{"formula": "dried non-crystalline SiO2 with strained, surface-exposed Si and free OH at an areal density of 1.4 nm⁻²", "case": "intact adsorbed SiH2(NHtBu)2, adsorbed at an areal density of 0.69/nm²", "xc": "r2SCAN on r2SCAN+rVV10 geometries", "remark": "one small patch, and a learned potential made the glass; the surface is metastable, as it has a lower form", "vacuum-level shift upon adsorption (vs. the adsorbate-free surface) [eV]": -1.33}